[PBEsol+DMFT] monoclinic Ni1 Pd2 Te4 (C2/m): computed electronic band gap = 0.00 eV
[HSE03] tetragonal Hf3 Se2 (I4/mmm), nanosheet, number of layers: 3: computed electronic band gap = 0.00 eV
[HSE06] orthorhombic ordered Sn0.75Ge0.25O2 (010) surface (Immm), thickness t = 9.9 Å: computed electronic band gap = 2.01 eV
[N12-SX] trigonal Cd1 Cl6 K1 Sb1 (11-20) surface (P312), thickness t = 6.8 Å: computed electronic band gap = 4.86 eV
[HSE06] Ti3Ru (Fm-3m), (110) surface, 11.0 Å film: computed electronic band gap = 0.00 eV
[vdW-DF3-opt2] ScTlGeCl6 (P312), (11-20) surface, 13.4 Å film: computed electronic band gap = 3.25 eV
[r2SCAN+D3(BJ)] monoclinic Pt4 S3 Se7 V1 (Cm): computed electronic band gap = 0.00 eV
[HSE06] Pt2GeSi2 (P21/m), (010) surface, 7.2 Å film: computed electronic band gap = 0.00 eV